Calculations on a surface Ni atom (bonded to 6 Al and 4 Ni, and to O of the adsorbate; 0.2 Å below the adsorbate-free surface's top heavy atom) beside reacted CO2 (split into O (on Al and Ni) and CO (on Ni)) on bare NiAl(110) (coverage 1.08 per nm²) with RPBE ΔSCF on r2SCAN+rVV10 geometries (remark: its lab check passed, but had no case like this; other products may be lower) yield a core-level Ni 2p3/2 binding energy (from the Fermi level, calibrated to one measured line) of 852.48 eV and a core-level Ni 2p3/2 binding-energy shift (relative to the substrate's own line) of -0.39 eV. With RPBE ΔSCF on r2SCAN+rVV10 geometries, we obtain for a surface Ni atom (bonded to H and 4 Si, and to Al of the adsorbate; 0.2 Å above the adsorbate-free surface's top heavy atom) beside intact adsorbed AlH3(NMe3) on clean NiSi(010) slab (Miller indices referred to the Pnma cell with b shortest) (surface coverage 0.89 nm⁻²) (remark: its lab check passed, but had no case like this; the thin slab distorts; the surface is metastable, as it has a lower form; its calibration, in a metal, may not carry over; at best metastable, as a reacted form is lower) a core-level Ni 2p3/2 binding energy (from the Fermi level, calibrated to one measured line) of 853.40 eV. Calculations on a Ni atom (bonded to 4 P) of gaseous tetrakis(trifluorophosphine)nickel (Ni(PF3)4) (isolated molecule) with PBEsol ΔSCF on r2SCAN+rVV10 geometries (remark: its lab check passed, but lacked some of these elements; its calibration, in a metal, may not carry over; less sure for a transition metal in a compound) yield a core-level Ni 2p3/2 binding energy (from the vacuum level, calibrated to one measured line) of 861.83 eV.